Calculated properties

Compound; Symmetry; Case; Functional; Remark; Result
Ga₄Sb₃As; #215; -; r2SCAN+rVV10; -; bulk modulus B0 59 GPa
Cu₂CoAlO₄; #164; -; DFT-r2SCAN; -; average volume per atom 9.8 Å^3/atom
Cu₂InGaO₄; #164; -; DFT-r2SCAN; -; "volumetric mass density 6.34 g/cc; ΔE vs. competing phases 67 meV/atom"
TmGeO(101̄1) slab; #164; -; DFT-r2SCAN; -; surface energy per unit area 1.05 J m⁻²
AgPd4O5; P42/m; -; DFT-r2SCAN; the magnetic order is undecided; magnetic moment per atom 0.08 μ_B/atom
Cu₂MgTiO₄; #12; temperature: 300; Boltzmann equation in r2SCAN+U; -; "average lattice thermal conductivity at 300 K from the Boltzmann transport equation with r2SCAN+U 8.99 W m⁻¹ K⁻¹; r2SCAN+U BTE phonon thermal conductivity κph in the direction of poorest heat conduction at 300 K 6.17 W m⁻¹ K⁻¹; lattice thermal conductivity anisotropy κ_max/κ_min at 300 K (r2SCAN+U, BTE) 2.04; mean relative phonon linewidth at 300 K (BTE, r2SCAN+U) 5.11 %; off-diagonal share of the phonon thermal conductivity at 300 K in an r2SCAN+U BTE calculation 5.49 %"
Co₃Ge; #194; -; DFT-r2SCAN; the magnetic order is undecided; magnetic moment per atom 1.09 μ_B/atom
BaMg₂Bi₂(011) slab; #62; -; DFT-r2SCAN; -; surface energy per unit area 0.51 J m⁻²
Ca₂HfO₄; #55; -; DFT-r2SCAN; -; "G 76 GPa; Young's modulus 192 GPa"
Zr3C2Te; P63/mmc; -; r2SCAN+rVV10; -; bulk modulus B0 168 GPa
Sr₃As₄; #43; -; DFT-HSE06; -; "calculated smallest direct gap 1.45 eV; volumetric mass density 4.64 g/cc; ΔE vs. competing phases -5 meV/atom"
ScAsO₄; #65; temperature: 300, mass of: As, mass: 121.8; Boltzmann equation in r2SCAN, with As's mass set to 121.8; -; "κl,avg (300 K, BTE, r2SCAN, mass of one element modified) 19.52 W m⁻¹ K⁻¹; maximum directional κL at 300 K from the r2SCAN phonon Boltzmann transport equation with one element's mass modified 28.48 W m⁻¹ K⁻¹; r2SCAN BTE phonon thermal conductivity κph in the direction of poorest heat conduction at 300 K, with one element assigned a different mass 11.18 W m⁻¹ K⁻¹; lattice thermal conductivity anisotropy κ_max/κ_min at 300 K with one element's mass changed (BTE, r2SCAN) 2.55; r2SCAN BTE isotope-pure κph at T = 300 K, averaged over directions, with one element assigned a different mass 19.53 W m⁻¹ K⁻¹; mean phonon Γ/ω at 300 K (r2SCAN BTE, atomic mass of one species altered) 1.98 %"
BaMn₂Te₆; #139; -; r2SCAN+rVV10; -; "volumetric mass density 5.37 g/cc; ΔE vs. competing phases 138 meV/atom; E_coh 3.30 eV/atom; electronic density of states at the Fermi level N(EF) 0.20 per eV per atom"
Pb₂Be₄O₇; #186; -; DFT-PBEsol; -; "volumetric mass density 7.39 g/cc; ΔE vs. competing phases 26 meV/atom"
SrSc2O4; Cmcm; -; DFT-r2SCAN; -; "G 86 GPa; Young's modulus 217 GPa"
Pb₄CuSe₄Cl; #156; wavelength: 248; DFT-HSE06; -; "HSE06 refractive index at 248 nm 1.49; optical birefringence at a wavelength of 248 nm based on the HSE06 electronic structure 0.080"